SevenNet-0 (machine-learned potential) run on Al2GaB2P5 [Cm] finished: formation energy = -0.34 eV atom⁻¹